DFT results

formula & space group & case & theory & theoretical band gap [eV] & experimental value \\
\hline
barium calcium sulfide (Ba$_2$CaS$_3$) & #164 & - & HSE & 3.05 & - \\
ScRhZn3Cd & R3m & - & HSE & 0.35 & - \\
intermetallic MnCoNiZn & #216 & - & HSE & 0.00 & - \\
niobium platinum silicide (Nb$_2$PtSi$_2$) & #71 & - & HISS & 0.00 & - \\
silver lithium lanthanum phosphide (AgLi$_2$LaP$_2$) & #164 & -3% uniaxial deformation along [0001] & GW (G0W0@r2SCAN) & 0.71 & - \\
TlHfS$_2$Cl & #11 & -3% uniaxial deformation along [010] & HSE & 2.14 & - \\
yttrium scandium oxide (Y$_3$ScO) & #221 & - & rVV10 & 0.00 & - \\
intermetallic LaCd$_5$ & #191 & in the LaAg$_5$ lattice & r²SCAN & 0.00 & - \\
NaVOBr$_3$Cl & #1 & - & r2SCAN+rVV10 & 0.77 & - \\
SrPdZn4 & F-43m & on the lattice of SrPdAu4 & HSE & 0.00 & - \\
strontium hafnium oxide (Sr$_2$HfO$_4$) & #55 & - & GW (G0W0@PBEsol) & 4.98 & - \\
B1 ZnO & - & -1.5% uniaxial deformation along [001] & HSE & 2.48 & unstrained ZnO (hexagonal): band gap 3.3 eV (298 K, direct, approximate) \\